Calculated properties

1. amorphous In-Ga oxide (In:Ga = 1:5), H atom (neighbours Ga at 1.58 Å (which has 4 O); nearest O at 2.56 and 2.73 Å) at an O vacancy holding two H (charge +2; as one H on metal and a hydroxyl; the missing O was bonded to 3 Ga; nearest metals Ga at 1.9 Å, Ga at 2.2 Å, Ga at 2.3 Å, In at 3.5 Å and Ga at 3.7 Å): r2SCAN (remark: such values missed their lab check, which had only other elements; a learned potential made the glass) ²H quadrupole coupling constant C_Q 0.082 MHz, quadrupole asymmetry parameter η 0.06
2. amorphous oxide with a metal composition of In:Ga:Zn = 5:1:6, H atom (of a hydroxyl; nearest O at 0.984 and 1.92 Å; its O has Zn at 2.01 Å (which has 4 O), In at 2.21 Å (6 O), In at 2.22 Å (6 O)) at interstitial H (charge +1; as a hydroxyl; nearest metals Zn at 2.4 Å, Ga at 2.5 Å, In at 2.7 Å, In at 2.7 Å and In at 3.0 Å): r2SCAN (remark: such values missed their lab check, which had only other elements; a learned potential made the glass; includes a lasting rearrangement of the glass) ²H quadrupole coupling constant C_Q 0.238 MHz, quadrupole asymmetry parameter η 0.02